{"compound": "ZnMgLi2N2", "space_group": "R3m", "system": "[11-20]–[1-100] shear strain: +3%", "method": "r²SCAN", "ΔE vs. the undeformed cell [meV per atom]": 2.539, "shear stress τ [GPa]": 2.746}